DFT results

Crystal, Space group, System, Functional, Volume per atom [Å3/atom]
hexagonal ZrZnSn, P63/mmc, -, HSE06, 19.7
cubic ZnHg3S4, P-43m, -, PET-OMat-S (machine-learned potential), 25.1
monoclinic AlGaP2O8, C2, -, HSE06, 15.2
antiperovskite Gd3AlC, -, -2.4% (001) biaxial strain, PBEsol+U, 22.7